DFT results

formula & symmetry & case & functional & remark & calculated band-gap energy [eV] \\
\hline
ZnAgTi4(110) surface & P4/mmm & 4.2 Å film & HSE06 & - & 0.00 \\
ScSe5 & Cmcm & - & rVV10 & - & 0.00 \\
Ta2PtSe6 & C2/m & two-dimensional (2D) nanosheet, 1 layer & r2SCAN+rVV10 & - & 0.00 \\
Sn4Pb2S3Se3(110) surface & P2/m & 3.6 Å film & HSE06 & - & 1.07 \\
Cu2BaSi & P63/mmc & - & HSE12s & - & 0.00 \\
La6SbTe3S2(010) surface & C2/m & 13.0 Å film & PBEsol & - & 0.00 \\
ZrPS(100) surface & P4/nmm & 5.3 Å film & r2SCAN & - & 0.00 \\
InPtY2(110) surface & P4/mmm & 10.0 Å film & HSE06 & - & 0.00 \\
HoSF & P4/nmm & - & r2SCAN & doubtful: the run may have ended in a false, metastable or unconverged electronic or spin state & 0.00 \\
InTi(100) surface & Pmma & 9.7 Å film & HSEsol & - & 0.00 \\
Cu3Ni2Pt & P3m1 & - & optPBE-vdW & - & 0.00 \\
Ag8Y(110) surface & I4/mmm & 6.2 Å film & rev-vdW-DF2 & - & 0.00 \\
Zn4RhIrSi2(11-20) surface & P-6m2 & 10.1 Å film & HISS & - & 0.00 \\
MgHf3N & Cmcm & (110) surface, 9.4 Å film & BEEF-vdW & - & 0.00 \\
TaRu2In & P4/mmm & - & HLE16 & - & 0.00 \\
HgCu2GeSSe3 & Cm & - & HSE06 & - & 0.63 \\